Ba2Y2Ge2O(100) surface (I4/mmm), 4.6 Å film by PBEsol => surface energy 0.83 J/m²
Ta8Ru(110) surface (I4/mmm), 13.8 Å film by r²SCAN+SOC => density of states within about 0.2 eV of the Fermi level 0.959 states/eV per atom
TiTa2Ge2 (P4/mbm) by PET-MAD-S 1.6 (machine-learned potential) => formation energy -0.46 eV per atom
YCoGa (P-62m) by PBEsol (remark: without LO-TO splitting) => highest zone-center phonon 204 cm⁻¹
Ba2AgZn4Ge3 (P-4m2), neutral zinc vacancy defect (site 2 of 3), 40-atom cell by HSE06 => density of states within about 0.4 eV of the Fermi level 0.286 states/eV per atom
Au4GeSb3 (Pm-3m) by vdW-DF-C09 => density of states within about 0.4 eV of the Fermi level 0.454 states/eV per atom
Hf6CuZn5 (C2/m), gold replacing zinc (site 1 of 3), 1 in 10 by LDA (remark: doubtful: it includes the strain energy of another functional's geometry) => substitution energy -0.40 eV
Ta6Ru5Rh (C2/m) by r²SCAN+SOC (remark: doubtful: it includes the strain energy of another functional's geometry) => formation energy -0.43 eV per atom
InGa5Te3Se3 (Cm), 2D form, 2 layers by rVV10 => calculated band gap 1.07 eV
delafossite copper aluminum oxide(11-20) surface (R-3m), 7.1 Å film by r²SCAN+D3(BJ) => surface energy 1.85 J/m²
Ta2NbGa2(100) surface (P4/mbm), 10.3 Å film by r2SCAN => surface energy 2.85 J/m²
MgHg2Zn2Se5(100) surface (I-4m2), 6.2 Å film by r²SCAN+D4 => surface energy 0.46 J/m²
LaFe2PN (Cmcm) by SOGGA => density of states within about 0.2 eV of the Fermi level 0.674 states/eV per atom
TaNbGe (Pnma), arsenic replacing germanium, 1 in 8 by PBEsol => density of states within about 0.4 eV of the Fermi level 0.424 states/eV per atom
Y5CN4(11-20) surface (R-3m), 6.9 Å film by HSE06 (remark: doubtful: it includes the strain energy of another functional's geometry) => surface energy 2.04 J/m²
Y3PdNiCuAl3 (P3), neutral yttrium vacancy defect, 27-atom cell by PBEsol => density of states within about 0.4 eV of the Fermi level 0.700 states/eV per atom